According to r2SCAN+rVV10 with HSE06 band edges, a Ge antisite on the Se site in tetragonal GeIn2Se in I-42d, No. 122 has a transition level above valence band (0/-1) of 0.29 eV and a transition level below conduction band (0/-1) of 0.19 eV.
According to PBE0, Ga replacing Sn in cassiterite (O2Sn) has a transition level above valence band (+1/0) of 0.75 eV and a transition level above valence band (0/-1) of 1.08 eV.
At the r2SCAN+rVV10 with HSE06 band edges level, N replacing O in rhombohedral Bi6O12Te in R-3, No. 148 (site (0.04, 0.17, 0.88), multiplicity 18, Wyckoff letter f) shows a transition level above valence band (+1/0) of 0.74 eV, a transition level below conduction band (+1/0) of 2.79 eV, a transition level above valence band (0/-1) of 1.20 eV and a transition level below conduction band (0/-1) of 2.33 eV.
According to DFT-HSE06, a complex of C replacing O and F replacing O in monoclinic Ga2O3 (remark: C_O–F_O(+6) may not be converged; C_O–F_O(+5) may not be converged) has a transition level above valence band (+6/+5) of 0.47 eV and a transition level below conduction band (+6/+5) of 3.71 eV.